When tetragonal Sn2HgCdNa4Se8 [P-42m] is calculated with GGA-PBEsol, the hole conductivity effective mass (directional harmonic mean) is 0.652 m₀ and the alloy formation enthalpy from the I-42m parent compounds Na2HgSnSe4 and Na2CdSnSe4 is 0.049 meV per atom.

When a neutral Mn-on-Zn antisite defect (MnZn) in hexagonal ZnMn2C [P6_3/mmc] (32-atom host supercell) is calculated with r²SCAN (remark: doubtful: the result may have an error that comes from the set-up or the analysis), the largest local spin magnetic moment μ_spin is 3.948 μ_B.